Computed values

According to r²SCAN+D3(BJ), Nb_Ru in hexagonal Ru₂B₃ [P6₃/mmc, #194] (1 in 16) has a density of electronic states g(E) within roughly 0.4 eV on either side of the Fermi level of 0.217 states/eV per atom.